First-principles data

MgSc3 (Imm2) by PBEsol -> average distance d_avg from Mg to the 12 nearest atoms 3.198 angstrom
ZnMg3Cd8Pt2Pd2 (Fmm2, #42) by PBE -> average distance d_avg from Mg to the 12 nearest atoms 2.974 angstrom